crystal  space group  system  theory  remark  result
monoclinic ZrO2  #14  N replacing O, on the O site with 3 Zr neighbours at a mean 2.09 Å, net spin 0 μB at charge +3 and 1 μB at charge +2, in a metastable form at charge +2  DD-r²SCAN  one charge is never the lowest (negative U); the spin is unsure; a lower electronic state was found; the host also self-traps holes; such values missed their lab check  vertical photoionization energy for hole emission from charge state +3 5.61 eV
4H-SiC  -  complex formed by the F interstitial and Mg replacing Si, on the hexagonal site of Si, net spin 0 μB at charge -1 and 1 μB at charge -2, in a metastable form at charge -1  hybrid DFT (HSE06)  a lower electronic state was found; one charge is never the lowest (negative U); such energies were too low in their lab check  E_abs for electron photoemission to the conduction band from q = -2 (vertical) 2.62 eV; vertical emission energy for radiative hole capture at charge state -2 0.52 eV